Calculated properties

fcc Al(111) with one adsorbed Ta atom per cell, 111 Å² surface cell by r2SCAN → mean Al-Ta nearest-neighbour distance for bonds between added atoms and the substrate 2.79 Å
Al-terminated CsCl-type NiAl(100) under a thin melt-quenched Ta layer, layer of 26 atoms per nm², mean of 2 samples, 131 Å² surface cell by r2SCAN (remark: a learned potential made the layer) → mean Al-Ta nearest-neighbour distance for bonds between added atoms and the substrate 2.90 Å